DFT results

At the DFT-HSE06 level, Nb2TiVO8 (niobium titanium vanadium oxide) (Imm2) shows a near-Fermi-level density of states (DOS, window half-width ≈ 0.4 eV) of 0.143 states/eV per atom, a spin polarisation near the Fermi level of 96.37 % and a maximum atom-resolved spin moment of 1.765 μB.
According to MS-PBEl, ordered Hf1.5Zr1.5O (P1) (remark: doubtful: it includes the strain energy of another functional's geometry) has a Zr3O–Hf3O mixing energy (R-3c endmembers as reference) of 2.944 meV per atom.